DFT results

Calculations on rock-salt CsF with PBEsol yield a share of the other modes' expansion at 300 K that stiffening modes cancel, by PBEsol of 3 %.